| Crystal | Space group | Functional | Elastic constant C$_{44}$ [GPa] | Voigt-Reuss-Hill Poisson ratio ν$_{VRH}$ | Isotropic aggregate V$_P$ [km s⁻¹] | Transverse sound velocity v$_t$ of the polycrystalline aggregate [km s⁻¹] | Debye temperature from elastic constants [K] |
|---|---|---|---|---|---|---|---|
| NbSiC$_2$ | P3m1 | MACE-MPA-0 (machine-learned potential) | 41.76 | 0.347 | 6.439 | 3.116 | 448.2 |